Computed values

According to DFT (PBE), W3MoS2Se6 [P3m1] (remark: doubtful: it includes the strain energy of another functional's geometry) has an E_form of -0.6 eV/atom.

According to PBE+D3(BJ), BiSbBr [Cm, monoclinic] has a mean radius of the first coordination shell around the bromine site of 2.774 Å.

According to PBE+D3(BJ), Na₂CaH₂Cl₂ [P4/mmm, tetragonal] has a frequency of the lowest Γ-point optical mode (negative values denote imaginary frequencies) of -343.9 cm⁻¹, a ⟨ε∞⟩ of 2.548, a n_avg (long-wavelength limit, mean over directions) of 1.596 and a Δn (ne − no) of -0.063.

According to r²SCAN+rVV10, Ag3AuI4 [P3m1] (-1.5% biaxial strain in the (0001) plane) has a computed VBM–CBM gap of 1.2 eV.

According to DFT (LDA), ordered Mg₀.₅Zn₀.₅Se [P3m1, trigonal] has a computed smallest direct gap of 1.454 eV.

According to DFT (PBE), YLuTa₂O₈ [C2, monoclinic] (-2.4% biaxial strain in the (001) plane) has a mean atomic volume of 12 Å3/atom.

According to DFT (PBE), ordered AgTa₀.₅Nb₀.₅O₃ [R3, rhombohedral] (remark: doubtful: it includes the strain energy of another functional's geometry) has an E_form of -1.9 eV/atom.

Measurements on unstrained BiFeO3 (perovskite, R3c) find an ordered moment of 3.7 μB (for Fe, neutron diffraction). At the DFT (PBE) level, rhombohedral BiFeO3 [R3c] (-0.5% uniaxial strain along [11-20]) (remark: not the ground state) shows a density of states N(E) averaged over approximately EF ± 0.2 eV of 0.603 states/eV per atom, a near-EF spin polarization of -56.55 %, a maximum spin magnetic moment on a single atom of 3.351 Bohr magnetons, an energy relative to the unstrained structure of 0.147 meV/atom and a σ (uniaxial, tension positive) of -0.600 GPa.